Calculated properties

Q: What does SevenNet-0 (machine-learned potential) give for AgSeO2F (P21/m, monoclinic)?
A: The enthalpy of formation is -0.86 eV per atom.

Q: What does r2SCAN+rVV10 give for PdCo2Pt5Ni2 (P2/m, monoclinic) (+2% uniaxial strain along [100])?
A: The V/N is 13.6 A^3/atom.

Task: estimate the r2SCAN result for FeSnAl (I4mm, tetragonal).
Answer: enthalpy of formation 0.17 eV per atom

Q: What does PBEsol give for Ca2PdPtAu2Al4 (Amm2)?
A: The V/N is 19.3 A^3/atom.

Q: What does rVV10 give for Sn2S3Se (Fmm2) (at 12 GPa)?
A: The near-Fermi-level density of states (DOS, window half-width ≈ 0.2 eV) is 0.496 states/eV per atom.

Q: What does PET-OMat-S (machine-learned potential) give for Y3Cu4Ge4 (Immm, orthorhombic) (+1.5% uniaxial strain along [001])?
A: The V/N is 17.9 A^3/atom.

Q: What does rev-vdW-DF2 give for SnC2N2S2 (P-1, triclinic)?
A: The average electron effective mass is 1.37 m₀.

Q: What does optPBE-vdW give for PtLi5 (C2/m, monoclinic) (on the lattice of PtAu5)?
A: The near-Fermi-level density of states (DOS, window half-width ≈ 0.2 eV) is 0.395 states/eV per atom.